formula & case & functional & remark & result \\
\hline
the aqueous cleavage of the Sc-N bond of ScCl2(H2O)-NHSc(OH)2(H2O) (a cluster model of ScN) by H2O2 (keeping its O-O bond) & 3 further explicit waters, etchant at 1 mol/L, a path on which the metal first binds the new group & ωB97M-V/SMD//B3LYP-D4 & this method missed its lab check; the change with temperature is unreliable; rough, as its top isn't a saddle; the metal has fewer neighbors than in many solids, so may react far more easily than its film; the metal may hold too few waters; ωB97M-V's barriers on metals are below measured ones; forms with a further bridge, which can be much lower, were left out & ΔG‡(80 °C, largest rise from reactants or any earlier minimum) 60.3 kJ/mol; log10 of the Eyring rate constant per bond (s⁻¹) at 80 °C and 1 M etchant 4.0 \\
a-In-Ga-O (cation ratio In:Ga = 1:1) & O atom (bonded to 1 In and 2 Ga; 1.92 Å from the defect) at an O vacancy holding two H (charge +2; as one H on metal and a hydroxyl; the missing O was bonded to 2 In and 2 Ga; nearest metals Ga at 2.0 Å, In at 2.3 Å, Ga at 2.3 Å, In at 3.0 Å and In at 3.3 Å) & DFT-r2SCAN & such values missed their lab check; a learned potential made the glass & electric quadrupole coupling constant C_Q of the O-17 nucleus 3.94 MHz; EFG asymmetry parameter η 0.42 \\
gaseous PBr3 & name: phosphorus tribromide & binary-encounter-Bethe (BEB) theory on G0W0 levels//ωB97X-D3(BJ) & not checked against measurements & electron kinetic energy at the ionisation cross-section peak (E$_{peak}$) 60 eV \\
fluorinated monoclinic HfO$_2$(001) with 7.6 bridging F per nm², then modified by replacing O with 2 F at 0.9 per nm² & recoil ejection of HfF from the surface, kick along the outward normal to the group HfF as a whole, which has 3 Hf-O and 3 Hf-F bonds to the surface and whose Hf lies 1.70 Å below the highest atom, 1.06 nm² cell at 0 K & r2SCAN molecular dynamics & not checked against measurements; may be off, as the trajectory didn't conserve energy well; it passes close to another atom; the threshold for a recoil of one of its atoms alone could be quite different & minimum recoil energy for the Hf to leave as HfF$_4$ 15.8 eV \\